Simulation summary

| compound | case | functional | result |
|---|---|---|---|
| Sc + Ti system (two neutral atoms in free space) | lowest electronic state found | scalar-relativistic r2SCAN | HOMO level at 0.5 Å separation -2.95 eV; HOMO level at 0.6 Å separation -3.17 eV; HOMO level at 0.7 Å separation -6.61 eV; HOMO level at 0.8 Å separation -5.74 eV; HOMO level at 0.9 Å separation -4.72 eV; HOMO level at 1 Å separation -3.74 eV |
| V + Lu system (two neutral atoms in free space) | lowest electronic state found | scalar-relativistic r2SCAN | HOMO level at 0.7 Å separation -4.89 eV; HOMO level at 0.8 Å separation -4.70 eV; HOMO level at 0.9 Å separation -4.43 eV; HOMO level at 1 Å separation -4.22 eV; HOMO level at 1.1 Å separation -3.34 eV; HOMO level at 1.2 Å separation -3.04 eV |